| Crystal | Space group | System | Theory | Result | expt. |
|---|---|---|---|---|---|
| KLaO6Ru2 | P4/mmm, no. 123 | -2.4% uniaxial strain along [001] | PBE | volume 12.3 Å³ per atom | - |
| cubic titanium trialuminide | - | - | PBEsol | density of states within about 0.2 eV of the Fermi level 0.592 states/eV per atom; mean Fermi velocity 5.194 10⁵ m/s; shear modulus (Hill average) 74.92 GPa; Young's modulus (Hill average) 183.8 GPa; elastic constant C11 197.1 GPa; elastic constant C12 69.64 GPa | TiAl3 (tI8, I4/mmm): shear modulus 93 GPa (polycrystal, average of single-crystal constants); TiAl3 (I4/mmm): Young's modulus 215 GPa |
| CoPdSe2 | R-3m, no. 166 | -1.2% biaxial strain in the (0001) plane | PBE | strain normal to the (0001) plane 0.649 % | - |
| Ge2SiSn | R3m, no. 160 | -1% biaxial strain in the (10-10) plane | PBEsol | lattice constant c 40.09 Å; density 4.963 g/cm³; mean distance to the nearest neighbour 2.463 Å; shortest distance from Ge to its first shell of neighbours 2.374 Å; longest distance from Ge to its first shell of neighbours 2.628 Å; strain normal to the (10-10) plane 0.635 % | - |